Calculated properties

hBN with C on B(0,0) N(-1,-2); r²SCAN ΔSCF energy and orbital transition dipole, with a fixed refractive index; radiative decay time 12.3 ns
NV⁻ in strained 3C-SiC with ε = (+2, +2, −2)%; ΔSCF r²SCAN with transition dipole from the orbitals; radiative decay time 98.7 ns
NV⁻ in diamond; r²SCAN; radiative decay time 22.9 ns; Stark-effect dipole Δpz 2.55 D
NV⁻ in 3C-SiC (cap: Ge+Ge, back: C) at strain ε = (−2, −2, +0.5)%; ΔSCF r²SCAN with transition dipole from the orbitals; radiative decay time 37.6 ns